- NaMgP [P4/nmm, no. 129]: r²SCAN+rVV10, with polar phonons by Feynman's polaron phonon-renormalized hole mass (Fröhlich polaron) 1.162 m_e
- GaVO4 (gallium orthovanadate) [Cmcm, no. 63]: r2SCAN meta-GGA phonon-renormalized hole mass (Fröhlich polaron) 3.364 m_e, Fröhlich αh 2.85, Fröhlich polaron binding energy for holes 214.9 meV, mean longitudinal optical phonon energy ħω_LO 73 meV, high-frequency relative permittivity used in polaron modelling 4.14, static dielectric constant used in the polaron calculation 10.4